First-principles data

Q: What does HSE06 give for a substitutional Sb impurity at the Sn site in Na2ZnSn2S6 in Fdd2, orthorhombic (1 in 8)?
A: The computed gap between the highest occupied and lowest unoccupied levels is 0.000 eV.

Q: What does HSE06 give for a substitutional Zr impurity at the Ta site in TaNb5As2P4 in P1, triclinic (1 in 4)?
A: The computed gap between the highest occupied and lowest unoccupied levels is 0.000 eV.

Task: estimate the SOGGA result for a substitutional P impurity at the O site in ilmenite-type CaSnO3 (1 in 24).
Answer: computed gap between the highest occupied and lowest unoccupied levels 0.565 eV

Task: estimate the GAM result for HfCrRuAl in F-43m.
Answer: computed gap between the highest occupied and lowest unoccupied levels 0.000 eV

Q: What does HSE12s give for VB2F8 in C2/m, monoclinic?
A: The computed gap between the highest occupied and lowest unoccupied levels is 6.370 eV and the largest on-site spin moment is 2.487 μ_B.

Task: estimate the DD-RSH-CAM result for a substitutional P impurity at the Se site (next to 3 Cd and 1 Mg) in MgCd5S2Se4 in R3, rhombohedral (1 in 8).
Answer: computed gap between the highest occupied and lowest unoccupied levels 1.146 eV, net μ_spin per cell 1 μ_B and largest on-site spin moment 0.458 μ_B

Task: estimate the r²SCAN result for Cl substituting for O (next to 3 Co and 1 Cu) in Cu2CoCrO4 in C2/m (1 in 16) (remark: doubtful: the cell isn't fully relaxed).
Answer: computed gap between the highest occupied and lowest unoccupied levels 0.000 eV

Task: estimate the LDA result for Pb8S5Se3 in Cm.
Answer: computed gap between the highest occupied and lowest unoccupied levels 0.000 eV

Q: What does PBEsol give for a substitutional P impurity at the Se site (site 4 of 4) in Cu6Zn3Sn3S8Se4 in Cm, monoclinic (25% P)?
A: The computed gap between the highest occupied and lowest unoccupied levels is 0.000 eV.

Task: estimate the HSE06 result for a neutral As monovacancy in IrAsTe in Pmn2_1, orthorhombic (24-atom cell) (remark: doubtful: a missing or small moment may come from starting with too little spin, or none).
Answer: computed gap between the highest occupied and lowest unoccupied levels 0.000 eV, net μ_spin per cell 0.000 μ_B and largest on-site spin moment 0.000 μ_B

Q: What does HSE06 give for neutral Ti on the In site in Hf2TiInN in P4/mmm, tetragonal (30-atom cell)?
A: The computed gap between the highest occupied and lowest unoccupied levels is 0.000 eV.

Q: What does GFN1-xTB (tight binding) give for a substitutional Pt dopant in hexagonal-diamond Ge in P6_3/mmc, hexagonal (1 in 36)?
A: The computed gap between the highest occupied and lowest unoccupied levels is 0.000 eV.

Task: estimate the HSE06 result for Rh substituting for Mo in scheelite-type BaMoO4 in I41/a (1 in 4).
Answer: computed gap between the highest occupied and lowest unoccupied levels 1.600 eV, net μ_spin per cell 1 μ_B and largest on-site spin moment 0.403 μ_B

Q: What does GW (G0W0 from HSE06) give for a substitutional P impurity at the S site in KN2O2SF5 in P2_1/m, monoclinic (1 in 4)?
A: The computed gap between the highest occupied and lowest unoccupied levels is 4.547 eV.

Q: What does DD-RSH-CAM+SOC give for neutral Zr on the Sr site in Sr2Ag2ZrS5 in C2/m, monoclinic (30-atom cell)?
A: The computed gap between the highest occupied and lowest unoccupied levels is 1.129 eV.

Task: estimate the PBEsol result for a substitutional P impurity at the As site (next to 3 Ga and 1 In) in ordered In0.5Ga0.5As in Pmm2, orthorhombic (1 in 12).
Answer: computed gap between the highest occupied and lowest unoccupied levels 0.000 eV

Q: What does HSE06 give for Au substituting for As in GeAs2Te4 in R-3m (1 in 8)?
A: The computed gap between the highest occupied and lowest unoccupied levels is 0.000 eV.

Task: estimate the optB88-vdW result for In4NP3 in P3m1, trigonal.
Answer: computed gap between the highest occupied and lowest unoccupied levels 0.000 eV

Q: What does HSE06 give for a substitutional As impurity at the Ni site (site 2 of 3) in Ba6Ni5O15 in R32, rhombohedral (1 in 5)?
A: The computed gap between the highest occupied and lowest unoccupied levels is 1.718 eV, the net μ_spin per cell is 3 μ_B and the largest on-site spin moment is 1.681 μ_B.

Task: estimate the HLE17 result for GdTlSe2 in R-3m.
Answer: computed gap between the highest occupied and lowest unoccupied levels 0.000 eV

Task: estimate the optB88-vdW result for Rh substituting for Te (site 2 of 3) in alpha-As2Te3 in C2/m (1 in 18).
Answer: computed gap between the highest occupied and lowest unoccupied levels 0.000 eV

Q: What does M05-2X give for a substitutional Cu impurity at the Al site in α-Al2O3 in R-3c, rhombohedral (1 in 16)?
A: The computed gap between the highest occupied and lowest unoccupied levels is 6.637 eV, the net μ_spin per cell is 2 μ_B and the largest on-site spin moment is 1.182 μ_B.

Task: estimate the HSE06 result for a substitutional Hg impurity at the In site (site 4 of 7) in In7GaAs6Sb2 in Pm, monoclinic (14.3% Hg).
Answer: computed gap between the highest occupied and lowest unoccupied levels 0.000 eV

Q: What does rSCAN give for a neutral As-on-P antisite (site 2 of 2) in In3PAsSb in Pmm2 (24-atom cell)?
A: The computed gap between the highest occupied and lowest unoccupied levels is 0.000 eV.

Task: estimate the HLE16 result for a neutral O monovacancy (site 6 of 6) in RbAuI4O12 in P1, triclinic (36-atom cell).
Answer: computed gap between the highest occupied and lowest unoccupied levels 0.694 eV

Task: estimate the PBEsol result for Sb substituting for Ge in Cd2GeAs4 in Pnma (1 in 4).
Answer: computed gap between the highest occupied and lowest unoccupied levels 0.000 eV

Q: What does GAM give for a substitutional S impurity at the Sb site (site 2 of 4) in CdGa4Sb4Se in Cm, monoclinic (1 in 12)?
A: The computed gap between the highest occupied and lowest unoccupied levels is 0.000 eV.

Q: What does LDA give for a substitutional Pb dopant in gray As (under +2.4% of biaxial strain in the (0001) plane, 3.12% Pb)?
A: The computed gap between the highest occupied and lowest unoccupied levels is 0.000 eV.

Q: What does r²SCAN give for a substitutional Al impurity at the Sn site (site 2 of 2) in SnSi2Ge3 in Pmm2, orthorhombic (1 in 8)?
A: The computed gap between the highest occupied and lowest unoccupied levels is 0.000 eV.

Task: estimate the HSE06 result for a neutral Ti interstitial in Zr2TiGeO8 in C222 (48-atom cell).
Answer: computed gap between the highest occupied and lowest unoccupied levels 0.288 eV, net μ_spin per cell 2 μ_B and largest on-site spin moment 0.664 μ_B

Task: estimate the r²SCAN result for I substituting for Se (site 1 of 2) in Hg2Zn3S3Se2 in R3m (1 in 8).
Answer: computed gap between the highest occupied and lowest unoccupied levels 0.000 eV

Task: estimate the HSE06 result for a neutral Sb monovacancy in In3As2Sb in P6_3mc, hexagonal (36-atom cell) (remark: doubtful: the moment doesn't fit the electron count, so bands are partly filled on this k-mesh).
Answer: computed gap between the highest occupied and lowest unoccupied levels 0.000 eV, net μ_spin per cell 0.500 μ_B and largest on-site spin moment 0.058 μ_B